Simulation summary

Compound	Space group	Method	Average volume per atom [Å^3/atom]
Bi2F12Zn	P-1, #2	r2SCAN+D3(BJ)+SOC	13.6
ZrNbSn	I4/mmm	PBEsol	20.6
GaB2	P6/mmm	PET-OMAD-S (machine-learned potential)	9.6
CdHg2Mg5Se8	Cm, #8	HSE06	27.5